DFT results

At the MS2 level, NbWSi (P-62m) shows a density of states within about 0.2 eV of the Fermi level of 0.363 states/eV per atom.
At the DFT-PBEsol level, EuMg2Bi2 (P-3m1) (+2.4% biaxial strain in the (0001) plane) shows a density of states within about 0.2 eV of the Fermi level of 1.010 states/eV per atom, a spin polarisation near the Fermi level of 97.62 %, a largest spin moment on one atom of 6.634 μB, an energy relative to the unstrained cell of 7.760 meV/atom and a mean in-plane stress, positive in tension of 1.741 GPa.